r²SCAN gives Na2Sr6Ni (Fm-3m) an enthalpy of formation of 0.0 eV atom⁻¹.
r²SCAN predicts that MnCoGa (P-3m1) has an enthalpy of formation of -0.2 eV atom⁻¹.
r2SCAN+rVV10 predicts that ordered Ga0.8Al0.2As (R3m) has an enthalpy of formation of -0.5 eV atom⁻¹.
r²SCAN gives Sc2NiAl8 (P4/mmm) an enthalpy of formation of -0.5 eV atom⁻¹.
r²SCAN gives YSc3O6 (P21/m) an enthalpy of formation of -3.8 eV atom⁻¹.
r²SCAN predicts that Rh3Ir5 (P4/mmm) has an enthalpy of formation of 0.0 eV atom⁻¹.
GGA-PBEsol gives V5Se4 (I4/m) an enthalpy of formation of -0.7 eV atom⁻¹.
r²SCAN gives HfPtZn2 (F-43m) an enthalpy of formation of -0.6 eV atom⁻¹.
r2SCAN+rVV10 gives TaNb2VTe8 (C2/m) an enthalpy of formation of -0.5 eV atom⁻¹.
r²SCAN predicts that CaZn2P2 (P-3m1) has an enthalpy of formation of -0.8 eV atom⁻¹.
r²SCAN predicts that Zr6N5 (C2/m) has an enthalpy of formation of -1.8 eV atom⁻¹.
r²SCAN gives SrCa2O3 (P-3m1) an enthalpy of formation of -3.1 eV atom⁻¹.
r²SCAN predicts that SrMnO3 (Pm-3m) has an enthalpy of formation of -2.6 eV atom⁻¹.
GGA-PBEsol gives MoFeP (Pnma) an enthalpy of formation of -0.7 eV atom⁻¹.
r²SCAN gives Hf6Zn6N (Fd-3m) an enthalpy of formation of -0.6 eV atom⁻¹.
r2SCAN+rVV10 predicts that MgGa2SnN4 (Pmn21) has an enthalpy of formation of -0.6 eV atom⁻¹.
r²SCAN predicts that YZr4N4 (C2/m) has an enthalpy of formation of -1.7 eV atom⁻¹.
r2SCAN+rVV10 gives B2 ThTe an enthalpy of formation of -1.3 eV atom⁻¹.
r²SCAN predicts that Sc5Ge3 (P63/mcm) has an enthalpy of formation of -0.9 eV atom⁻¹.
r²SCAN gives CdSc2O4 (Pnma) an enthalpy of formation of -3.0 eV atom⁻¹.
r²SCAN gives SrAl3Si (I4mm) an enthalpy of formation of -0.3 eV atom⁻¹.
r²SCAN predicts that B19 WIr has an enthalpy of formation of -0.3 eV atom⁻¹.
r²SCAN predicts that La10Si8O3 (P6/mmm) has an enthalpy of formation of -1.5 eV atom⁻¹.
r2SCAN+rVV10 predicts that Sc5GeTe5 (C2/m) has an enthalpy of formation of -1.4 eV atom⁻¹.